Compound	Symmetry	Case	Theory	Remark	Net spin moment of the cell [μB]	Largest spin moment on one atom [μB]
SbBN2	P-3m1	neutral antimony vacancy defect, 32-atom supercell	DFT (LDA)	doubtful: the moment doesn't fit the electron count, so bands are partly filled on this k-mesh	2.875	0.930
La5YO9	Cm	nitrogen incorporated on the oxygen sublattice (site 1 of 9), 1 out of 18	DFT-r2SCAN	-	1	0.680
zinc-blende AlP	F-43m	neutral Al vacancy, 54-atom cell	DFT-r2SCAN	doubtful: the moment doesn't fit the electron count, so bands are partly filled on this k-mesh	1.25	0.138
K2TaNbO6	Amm2	neutral oxygen vacancy defect (site 3 of 5), 30-atom supercell	rVV10	doubtful	0.210	0.029
β-Si3N4	P6_3/m	boron incorporated on the silicon sublattice, 1 out of 12	DFT-PBEsol	doubtful	0.373	0.124
Sc2O2S	P6_3/mmc	hafnium incorporated on the scandium sublattice, 1 out of 12	DFT-PBEsol	doubtful	0.234	0.031
CdSnO3	R32	neutral tin vacancy defect, 30-atom supercell	rVV10	-	4	0.443
Cd3Se2Te	P3m1	Sb substituting for Te, 1 in 4	r2SCAN+D3(BJ)	doubtful: the moment doesn't fit the electron count, so bands are partly filled on this k-mesh	0.778	0.190
Cd3ZnSe4	P3m1	As substituting for Se (site 1 of 4), 25% As	DFT-PBE	doubtful	0.062	0.020
GeSi9	R3m	aluminum incorporated on the silicon sublattice (site 9 of 9), 1 out of 36	DFT (LDA)	doubtful	0.411	0.021
Ti2Sn3S5Se5	P3m1	Sb substituting for Sn (site 3 of 3), 16.7% Sb	PBE+D3(BJ)	doubtful	0.282	0.069
AgCoO2	R-3m	neutral silver vacancy defect, 28-atom supercell	DFT-r2SCAN	-	1	0.119
TaNbCo6	P4/mmm	copper incorporated on the cobalt sublattice (next to 8 Co and 4 Ta), x_Cu = 16.7%	revPBE	-	0.000	0.000
ZrO2	Ccce	lanthanum incorporated on the zirconium sublattice, (110)-oriented, in-plane biaxial strain of +1.5%, 1 of 8 sites doped	optB86b-vdW	-	1	0.082
InGaBP3	P3m1	neutral Ga vacancy, 24-atom cell	DFT-PBEsol	doubtful	0.443	0.037
Bi2Sb2STe5	Cm	tin incorporated on the antimony sublattice (site 1 of 2), 1 out of 6	rVV10	doubtful	0.297	0.025